First-principles data

| formula | space group | functional | result |
|---|---|---|---|
| C8H16Au2N8Pt | P-1 | r2SCAN+rVV10 | elastic stiffness C44 5.9 GPa; elastic stiffness C55 7.5 GPa; elastic stiffness C66 9.4 GPa; elastic stiffness C14 4.0 GPa; elastic stiffness C15 5.0 GPa; elastic stiffness C16 5.2 GPa |
| CsSCN | Pnma | r2SCAN+rVV10 | electron effective mass mn* (density of states) 2.9 mₑ; CB effective density of states at 300 K 1.2e+20 per cm³; spacing of the two lowest CBs 0.00 eV; valence-band hole effective mass 4.8 mₑ; hole density-of-states effective mass 12 mₑ; valence-band effective DOS at 300 K 1.1e+21 per cm³ |
| AuSbOSe | P2_1 | DFT-HSE06 | computed Eg^dir 2.43 eV; computed band gap with SOC 2.28 eV; computed SOC-corrected minimum direct gap 2.34 eV |
| Gd(SO4)(OH) | P21/c | DFT-r2SCAN | separation between the lowest conduction band and the next one of the same spin 0.00 eV; valence-band hole effective mass 4.3 mₑ; hole density-of-states effective mass 7.4 mₑ; valence-band effective DOS at 300 K 5.1e+20 per cm³; spacing between the uppermost valence band and the next one of like spin 0.00 eV |
| NiSr2O3F | I4mm | DFT-HSE06 | computed band gap in one spin channel 2.51 eV |
| CaY2BiO6 | R3 | DFT-r2SCAN | E_form -2.87 eV per atom |
| Ba2AlCr2F11 | P32 | r2SCAN+U | conduction-band effective mass 27.00 mₑ |
| Al3Ti8 | C2/m | DFT-r2SCAN | average Bader charge of Ti 0.43 e; average Bader charge of Al -1.14 e |